DFT results

Q: What does r2SCAN give for Ga$_{3}$IrY$_{3}$(010) surface (space group C2/m, monoclinic) (outermost layer Ga3IrY3, subsurface Ga3IrY3)?
A: The tensile surface stress averaged over directions is 0.2 N/m.